Calculated properties

cubic trifluoramine (Fd$\bar{3}$, #203) (element: F) was studied in the Bethe-Salpeter equation for an X-ray absorption spectrum (on r2SCAN's bands), where its σ$_{abs}$ at the first F K-edge XAS peak (BSE) equals 4.83 Mb.